Calculated properties

With HSE06, we obtain for tetragonal HgCs3Br5 (space group I4/mcm, #140) a calculated least direct gap of 3.55 eV.
Calculations on monoclinic SnCu2Br6 (space group C2/m, #12) with HSEsol yield a calculated least direct gap of 1.75 eV, a calculated band gap with spin-orbit coupling of 1.68 eV, a density of 4.39 g/cm³ and an energy above competing phases of 33 meV/atom.
With HSE06, we obtain for trigonal Sn2Sb2Te5 (space group P-3m1, #164) a calculated least direct gap of 0.44 eV.
With HSE06, we obtain for O3-Ni2Na3SbO6 a calculated least direct gap of 4.19 eV.
Calculations on K2Na8O5 (space group C2/m) with HSE06 yield a calculated least direct gap of 3.01 eV.
With HSE06, we obtain for monoclinic Al2BiLaO6 (space group Pc, #7) a calculated least direct gap of 5.06 eV.
Calculations on orthorhombic Co2Rb2O5 (space group Cccm, #66) with r2SCAN+U yield a calculated least direct gap of 1.81 eV.
Calculations on tetragonal BeLiPO4 (space group I-4, #82) with r2SCAN0 yield a calculated least direct gap of 10.49 eV, a density of 2.71 g/cm³ and an energy above competing phases of 27 meV/atom.
Calculations on tetragonal AlInCu2S4 (space group I-4, #82) with HSE06 yield a calculated least direct gap of 2.07 eV.
With HSE06, we obtain for cubic Sr2Si (space group Fm-3m) a calculated least direct gap of 0.75 eV.
With r2SCAN+D4, we obtain for triclinic C2N2SCl4 (space group P-1, #2) a calculated least direct gap of 3.21 eV.
With r2SCANh, we obtain for Na2Li4MgBeAl2S8 (space group P1) (no spin) a calculated least direct gap of 5.20 eV and a density of 1.91 g/cm³.
With HSE06, we obtain for tetragonal PaBiO4 (space group I41/amd, #141) a calculated least direct gap of 3.70 eV.
Calculations on Li3Ba2TaN4 (space group C2/c) with HSE06 yield a calculated least direct gap of 3.54 eV.
With HSE06, we obtain for orthorhombic FeMnCsTe3 (space group C2221, #20) a calculated least direct gap of 1.27 eV.
Calculations on orthorhombic CoK2O3 (space group Cmcm, #63) with r2SCAN+U yield a calculated least direct gap of 1.86 eV.
With PBE, we obtain for orthorhombic InZnCsF6 (space group Imma, #74) a calculated least direct gap of 3.17 eV.
With r2SCAN+U, we obtain for orthorhombic ReNiO4 (space group Cmmm, #65) a calculated least direct gap of 1.28 eV.
With r2SCAN+U+rVV10, we obtain for monoclinic VSBr3 (space group P2/c, #13) a calculated least direct gap of 0.92 eV.
With HSE06, we obtain for tetragonal La2O2Te (space group I4/mmm, #139) a calculated least direct gap of 3.06 eV and a density of 6.52 g/cm³.
Calculations on tetragonal BiMnNa (space group P4/nmm, #129) with HSE06 yield a calculated least direct gap of 1.10 eV.
With HSE06, we obtain for rhombohedral CrS (space group R-3, #148) a calculated least direct gap of 1.62 eV.
Calculations on trigonal WOsLiO6 (space group P321, #150) with HSE06 yield a calculated least direct gap of 1.75 eV and a density of 8.67 g/cm³.
Calculations on tetragonal CuNaC2 (space group P4/mmm, #123) with r2SCANh yield a calculated least direct gap of 1.87 eV, a density of 2.68 g/cm³ and an energy above competing phases of 275 meV/atom.